{"compound": "adsorbed AlI on Mo(321)", "method": "rev-vdW-DF2", "remark": "this method missed its lab check", "Ead (negative = bound) [eV]": -4.08, "formation energy E_f with respect to solid aluminum and gaseous HI and H2 [eV]": -3.59}
{"compound": "GeO⁺ formation from gas-phase GeOBr (e⁻ + GeOBr → GeO⁺ + Br + 2e⁻)", "method": "CCSD(T)//ωB97X-D3(BJ)", "remark": "not checked against measurements", "reaction threshold energy from thermochemistry at 0 K [eV]": 11.79}
{"compound": "amorphous In-Ga-Zn oxide (In:Ga:Zn = 5:1:3)", "system": "In atom (bonded to 6 O; 2.96 Å from the defect) at interstitial H (charge -1; as a hydroxyl; nearest metals Zn at 2.6 Å, In at 2.6 Å, Zn at 3.0 Å, In at 3.0 Å and In at 3.2 Å)", "method": "HSE06 on r2SCAN geometries", "remark": "such values missed their lab check, which had only other elements; a learned potential made the glass; it may ionize in a larger cell; metals trap two of the electrons, and in HSE06 such forms are almost never as stable as charge +1; includes a lasting rearrangement of the glass", "¹¹⁵In quadrupolar coupling constant C_Q [MHz]": 280}
{"compound": "cubic Nb", "space_group": "Im-3m, No. 229", "system": "suspended (100)-oriented film, 1.16 nm in thickness,, number of atomic layers N = 7", "method": "PBEsol on rescaled r2SCAN geometries", "remark": "this method missed its lab check on elements' work functions", "work function [eV]": 3.62}
{"compound": "HI on unpassivated, bare Ru(0001)", "system": "coverage 0.99 per nm², reacted: split into I (on Ru) and H (on Ru), 1 I-H bond opened", "method": "RPBE", "remark": "the same calculation in r2SCAN+rVV10 missed its lab check; other products may be lower", "energy change on reactive adsorption of the gas-phase molecule (negative if exothermic) [eV]": -2.50}
{"compound": "Al", "space_group": "Fm-3m", "system": "cleavage through a sheet of Cr on Al sites in the (111) plane, 3.63 Cr per nm² or 1 per 4 primitive cells of the plane, neutral cell, cut between atomic planes 2.30 Å apart", "method": "PBEsol on rescaled r2SCAN geometries", "remark": "not checked against measurements", "change in unrelaxed cleavage energy per Cr atom with respect to the pristine crystal [eV]": 0.42, "ideal cleavage strength (rigid separation, estimated at the opening where the r2SCAN stress peaks) [GPa]": 14.2, "relative change in cohesive strength vs. the pure crystal (estimated at the r2SCAN peak-stress separation) [%]": 17.2}
{"compound": "3C-SiC", "space_group": "F-43m", "system": "vacancy of C, 3C polytype, charge +1, spin 1/2, about Cs symmetry, nucleus: Si with 4 C at 1.88 to 1.89 Å, 3.03 Å from the atom with the most spin, mean of 4 alike", "method": "PBEsol on HSE06 geometries", "remark": "not a gapped ground state in this method; the isotropic part lacks core polarization", "Fermi-contact hyperfine coupling a for silicon-29 [MHz]": -4.14, "axial component b of the ²⁹Si hyperfine tensor (A∥ = a + 2b) [MHz]": -0.58}
{"compound": "Sc-substituted AlN in the layered hexagonal phase, kept flat, with Sc at 27.1% cation-site occupancy", "system": "epitaxially strained to the (0001) plane of the wurtzite phase at 0% biaxial strain, single Al35Sc13N48 SQS", "method": "r2SCAN+rVV10", "remark": "not checked against measurements", "a-axis lattice constant [angstrom]": 3.229, "c-axis lattice parameter [angstrom]": 4.469}